## wurtzite ZnO in #186, uniaxial strain ∥ [1$\bar{1}$00]: +1%
PET-OMAD-S+D3(BJ) (machine-learned potential) results
ΔE vs. the undeformed cell: 0.361 meV per atom
σ (uniaxial, tension positive): 1.034 GPa

## cubic pyrochlore Ta$_2$Ca$_2$O$_7$, uniaxial strain ∥ [111]: -3%
r2SCAN+SOC results
ΔE vs. the undeformed cell: 10.62 meV per atom
σ (uniaxial, tension positive): -8.771 GPa

## cobalt aluminum indium germanide (Co$_4$AlIn$_2$Ge) in #47, (001)-plane biaxial strain: +4.5%, cell clamped out of plane
CHGNet 0.3.0 (machine-learned potential) results
ΔE vs. the undeformed cell: 46.69 meV per atom
average of the two in-plane principal stresses (tension taken as positive): 11.16 GPa

## ordered In$_{0.5}$Al$_{0.5}$Sb in #160, -0.75% (0001) biaxial strain
DFT-r2SCAN results
ΔE vs. the undeformed cell: 1.217 meV per atom
average of the two in-plane principal stresses (tension taken as positive): -0.823 GPa

## potassium calcium chloride (K$_2$CaCl$_4$) in #12, -1% (010) biaxial strain
DFT (LDA) results
ΔE vs. the undeformed cell: 0.835 meV per atom
average of the two in-plane principal stresses (tension taken as positive): -0.436 GPa

## HfTa2WO10 in P4mm, +1.8% shear strain between [110] and [001]
DFT-PBEsol results
ΔE vs. the undeformed cell: -0.113 meV per atom
stress in shear: 0.100 GPa

## SnHgAg$_2$S$_2$Se$_2$ in #42, -1.2% (001) biaxial strain
DFT-r2SCAN results
ΔE vs. the undeformed cell: 1.011 meV per atom
average of the two in-plane principal stresses (tension taken as positive): -0.518 GPa

## 2H-CuYO$_2$, [11$\bar{2}$0]–[1$\bar{1}$00] shear strain: +3.6%
DFT-PBEsol results
ΔE vs. the undeformed cell: 3.651 meV per atom
stress in shear: 2.158 GPa

## Al$_2$AgCuC$_2$O$_2$Cl$_8$ in #1, uniaxial strain ∥ [010]: -0.75%
r2SCAN+D3(BJ) results
ΔE vs. the undeformed cell: 0.130 meV per atom
σ (uniaxial, tension positive): -0.235 GPa

## cadmium hafnium oxide (Cd$_2$HfO$_4$) in #12, +1.5% (001) biaxial strain
PET-MAD-S 1.6 (machine-learned potential) results
ΔE vs. the undeformed cell: 2.596 meV per atom
average of the two in-plane principal stresses (tension taken as positive): 2.034 GPa

## AcScTeO6 in P312, +2% uniaxial strain along [0001], other dimensions held
MACE-MPA-0+D3(BJ) (machine-learned potential) results
ΔE vs. the undeformed cell: 2.828 meV per atom
σ (uniaxial, tension positive): 3.057 GPa

## wurtzite AlN in P63mc, -1.5% biaxial strain in the (11-20) plane
DFT-r2SCAN results
ΔE vs. the undeformed cell: 6.219 meV per atom
average of the two in-plane principal stresses (tension taken as positive): -6.383 GPa

## B$_2$NP in #156, +3% (10$\bar{1}$0) biaxial strain
GFN1-xTB (tight binding) results
ΔE vs. the undeformed cell: 26.70 meV per atom
average of the two in-plane principal stresses (tension taken as positive): 15.05 GPa

## AlGa$_3$PAs$_3$ in #160, -1.2% (11$\bar{2}$0) biaxial strain
r2SCAN+rVV10 results
ΔE vs. the undeformed cell: 3.435 meV per atom
average of the two in-plane principal stresses (tension taken as positive): -2.117 GPa

## B$_2$AsSb in #115, [100]–[001] shear strain: +4.5%
TM results
ΔE vs. the undeformed cell: 11.76 meV per atom
stress in shear: 5.386 GPa

## calcium lanthanum tantalum oxide (Ca$_2$LaTaO$_6$) in #148, +1.6% (0001) biaxial strain
DFT-PBEsol results
ΔE vs. the undeformed cell: 6.686 meV per atom
average of the two in-plane principal stresses (tension taken as positive): 4.608 GPa

## Ga$_2$In$_2$PSb$_3$ in #156, +1.6% uniaxial deformation along [0001], cell otherwise fixed
DFT-HSE06 results
ΔE vs. the undeformed cell: 2.674 meV per atom
σ (uniaxial, tension positive): 1.762 GPa

## nickel silicide (NiSi$_2$) in #225, -1% (001) biaxial strain
MACE-MPA-0 (machine-learned potential) results
ΔE vs. the undeformed cell: 1.608 meV per atom
average of the two in-plane principal stresses (tension taken as positive): -1.924 GPa

## 4H-Ag, +2% (0001) biaxial strain
PET-OMAD-S (machine-learned potential) results
ΔE vs. the undeformed cell: 6.566 meV per atom
average of the two in-plane principal stresses (tension taken as positive): 3.214 GPa

## GaIn$_4$P$_2$Sb$_3$ in #160, +0.8% (0001) biaxial strain
DFT-PBEsol results
ΔE vs. the undeformed cell: 1.236 meV per atom
average of the two in-plane principal stresses (tension taken as positive): 0.827 GPa

## 33R-SiC, -1.5% (0001) biaxial strain
DFT-PBEsol results
ΔE vs. the undeformed cell: 8.955 meV per atom
average of the two in-plane principal stresses (tension taken as positive): -9.519 GPa

## AlBAs$_2$ in #115, -0.75% (001) biaxial strain
PBEsol+D3(BJ) results
ΔE vs. the undeformed cell: 1.148 meV per atom
average of the two in-plane principal stresses (tension taken as positive): -1.379 GPa

## 1T-HfS2 in P-3m1, +3% shear strain between [1-100] and [11-20]
PET-OMAD-S+D3(BJ) (machine-learned potential) results
ΔE vs. the undeformed cell: 3.250 meV per atom
stress in shear: 1.726 GPa

## silver copper chloride (Ag$_3$CuCl$_4$) in #121, +1.2% (100) biaxial strain
DFT-PBEsol results
ΔE vs. the undeformed cell: 0.211 meV per atom
average of the two in-plane principal stresses (tension taken as positive): 0.121 GPa